DFT results

Formula & Symmetry & Method & E_form [eV atom⁻¹] \\
\hline
A15 Nb3Ge & Pm-3n & rVV10 & -0.2 \\